First-principles data

With r2SCAN ΔSCF on r2SCAN+rVV10 geometries, we obtain for a surface Ru atom (bonded to 9 Ru, and to 2 C of the adsorbate; level with the adsorbate-free surface's top heavy atom) beside reacted PhSH (split into C6H5S (on Ru) and H (on Ru)) on adsorbate-free Ru(0001) (coverage = 0.99/nm2) (remark: its lab check passed, but had no case like this; other products may be lower) a Ru 3d5/2 binding energy (referenced to the Fermi level, calibrated to one measured line) of 279.74 eV, a XPS chemical shift of Ru 3d5/2 from the substrate component of -0.26 eV, a Ru 3d5/2 initial-state shift vs. the substrate line of -0.25 eV and a core-hole screening contribution to the Ru 3d5/2 BE shift relative to the substrate signal of -0.01 eV.
Calculations on a surface Ru atom (bonded to 6 Al and 4 Ru, and to 2 C and Co of the adsorbate; 0.3 Å above the adsorbate-free surface's top heavy atom; one of 2 alike) beside intact adsorbed CoCp2 on bare, unpassivated (110) RuAl (coverage = 1.00/nm2) with PBEsol ΔSCF on r2SCAN+rVV10 geometries (remark: its lab check passed, but had no case like this; partly dissociated, with a bond stretched by over 18%; its calibration, in a metal, may not carry over; at best metastable, as a reacted form is lower) yield a Ru 3d5/2 binding energy (referenced to the Fermi level, calibrated to one measured line) of 279.12 eV.